Simulation summary

Q: What does HSE12 give for a (110)-oriented HgGeSe surface [Pmn2₁, no. 31] (9.9 Å film)?
A: The computed band gap is 0.83 eV.

Q: What does DFT-HSE06 give for ordered MgHfPt₂Sb₁.₅As₀.₅ [C2, no. 5] (remark: doubtful: it includes the strain energy of another functional's geometry)?
A: The energy of formation is -1.03 eV per atom.

Q: What does DFT-PBEsol give for a (100)-oriented Pt₃Pd₇ surface [C2/m, no. 12] (20.6 Å film)?
A: The computed band gap is 0.00 eV.

Task: estimate the r2SCAN+SOC result for the (001) surface of HfTi5In6 [Immm] (12.6 Å film).
Answer: surface energy 1.35 J/m²

Task: estimate the r2SCAN+rVV10 result for the (110) surface of Zr2Co3Si4 [Cmce] (7.2 Å film).
Answer: density of states within about 0.2 eV of the Fermi level 0.699 states/eV per atom

Q: What does DFT-r2SCAN give for a (010)-oriented Ti₃V surface [Cmcm, no. 63] (8.4 Å film)?
A: The density of states within about 0.2 eV of the Fermi level is 1.187 states/eV per atom.

Q: What does DFT-HSE06 give for the V_Fe× defect (site 3 of 5) in Fe₅Co₃B₈ [Pm, no. 6] (32-atom cell)?
A: The density of states within about 0.4 eV of the Fermi level is 0.233 states/eV per atom, the spin polarisation near the Fermi level is -15.89 %, the net spin moment of the cell is 26.16 μB and the largest spin moment on one atom is 2.708 μB.

Task: estimate the r2SCAN+rVV10 result for the V_Ni× defect (site 3 of 7) in CoNi₇Ge₄ [Pm, no. 6] (24-atom cell).
Answer: density of states within about 0.4 eV of the Fermi level 0.492 states/eV per atom

Task: estimate the PET-OMAD-S (machine-learned potential) result for ordered Mg₀.₇₅Cd₁.₂₅Si [P4̄3m, no. 215].
Answer: volume 21.1 Å³ per atom

Q: What does r2SCAN+SOC give for the (11-20) surface of TaMo3C2N2 [P-6m2] (4.3 Å film)?
A: The surface energy is 3.13 J/m².

Q: What does DFT-PBEsol give for the Sn_In defect in rock salt InTe (1 in 16)?
A: The substitution energy is 0.12 eV.

Task: estimate the DFT-HSE06 result for a (101)-oriented Sc₄ZrPd₅ surface [P4/mmm, no. 123] (9.5 Å film).
Answer: density of states within about 0.2 eV of the Fermi level 0.549 states/eV per atom